First-principles data

At the HSE06 level, N on the Al site (N_{Al}) in w-AlN (lowest-energy configuration for each charge state) (remark: not checked against measurements) shows a lowest principal value of the elastic dipole (positive if it expands the crystal) (charge +2, Fermi level at the valence band top) of -20.8 eV, a middle principal value of the elastic dipole (positive if it expands the crystal) (charge +2, Fermi level at the valence band top) of -20.8 eV and a highest principal value of the elastic dipole (positive if it expands the crystal) (charge +2, Fermi level at the valence band top) of -2.4 eV.
At the HSE06 level, Si on Hf's site in monoclinic HfO2 in P21/c (in its lowest form at each charge) (remark: not checked against measurements) shows a lowest principal value of the elastic dipole (positive if it expands the crystal) (charge 0) of -17.2 eV, a middle principal value of the elastic dipole (positive if it expands the crystal) (charge 0) of 3.2 eV and a highest principal value of the elastic dipole (positive if it expands the crystal) (charge 0) of 6.3 eV.
According to DD-r2SCAN, a H interstitial defect (H_{i}) in theta-Al2O3 in C2/m (lowest-energy configuration for each charge state) (remark: not checked against measurements) has a lowest principal value of the elastic dipole (positive if it expands the crystal) (charge -1, Fermi level at the valence band top) of 2.2 eV, a middle principal value of the elastic dipole (positive if it expands the crystal) (charge -1, Fermi level at the valence band top) of 6.9 eV and a highest principal value of the elastic dipole (positive if it expands the crystal) (charge -1, Fermi level at the valence band top) of 13.1 eV.
At the r²SCAN level, a Mn dopant on a Si site (Mn_{Si}) in 3C-SiC in F-43m (lowest-energy configuration for each charge state) (remark: not checked against measurements) shows a lowest principal value of the elastic dipole (positive if it expands the crystal) (charge -1, Fermi level at the valence band top) of 1.8 eV, a middle principal value of the elastic dipole (positive if it expands the crystal) (charge -1, Fermi level at the valence band top) of 8.5 eV and a highest principal value of the elastic dipole (positive if it expands the crystal) (charge -1, Fermi level at the valence band top) of 8.5 eV.
At the r²SCAN level, a substitutional Rh atom (Rh_{Si}) in diamond cubic Si in Fd-3m (lowest-energy configuration for each charge state) shows a lowest principal value of the elastic dipole (positive if it expands the crystal) (charge 0) of -5.3 eV, a middle principal value of the elastic dipole (positive if it expands the crystal) (charge 0) of -4.5 eV and a highest principal value of the elastic dipole (positive if it expands the crystal) (charge 0) of 3.3 eV.
At the r²SCAN level, As on N's site next to a vacancy of Ga in wurtzite GaN in P63mc (in its lowest form at each charge) (remark: not checked against measurements) shows a lowest principal value of the elastic dipole (positive if it expands the crystal) (charge -2, Fermi level at the valence band top) of 1.8 eV, a middle principal value of the elastic dipole (positive if it expands the crystal) (charge -2, Fermi level at the valence band top) of 11.9 eV and a highest principal value of the elastic dipole (positive if it expands the crystal) (charge -2, Fermi level at the valence band top) of 20.4 eV.